Simulation summary

Formula  Space group  Functional  Result
Ca2SnSe2S  Imm2  TPSSh  calculated smallest direct gap 1.852 eV
Ba<sub>2</sub>CuSe<sub>3</sub>  Immm  optB88-vdW  volume 30 Å³/atom